Simulation summary

- AgBr₃Mn [R3̄, No. 148]: r²SCAN+U+rVV10 max. atomic moment 4.55 μ_B, μ0M 0.00 T, FM stabilisation energy against the most favourable competing order -2.3 meV per magnetic atom